DFT results

- GeSi3 in P-4m2, Mn on Si's site, an ordered alloy, on the 2g site with 2 Si + 2 Ge neighbours at a mean 2.38 Å: HSE06 (remark: less sure for a partly filled d or f shell; this method missed its lab check) charge-state transition level (+/0) referenced to the VBM 0.13 eV, charge-state transition level (+/0) under the CBM 0.79 eV, charge-state transition level (0/−) referenced to the VBM 0.46 eV, charge-state transition level (0/−) under the CBM 0.47 eV
- F on Se's site in free-standing monolayer 1T-SnSe2: r²SCAN+rVV10+SOC (remark: a shallow level, mostly set by the cell's size; depends on the cell's size; such values missed their lab check) charge-state transition level (+/0) referenced to the VBM 0.74 eV, charge-state transition level (+/0) under the CBM 0.34 eV, position of the +1/0 defect transition level relative to E_vac -5.56 eV
- Fe on S's site in free-standing monolayer 2H-MoS2: r²SCAN+rVV10+SOC (remark: such values missed their lab check) charge-state transition level (+/0) referenced to the VBM 0.59 eV, charge-state transition level (+/0) under the CBM 1.14 eV, position of the +1/0 defect transition level relative to E_vac -5.53 eV, charge-state transition level (0/−) referenced to the VBM 1.59 eV, charge-state transition level (0/−) under the CBM 0.14 eV, position of the 0/-1 defect transition level relative to E_vac -4.54 eV
- orthorhombic GeSe, substitutional As impurity at the Se site: HSE06 (remark: may be too deep; not checked against measurements) charge-state transition level (0/−) referenced to the VBM 0.16 eV, charge-state transition level (0/−) under the CBM 1.21 eV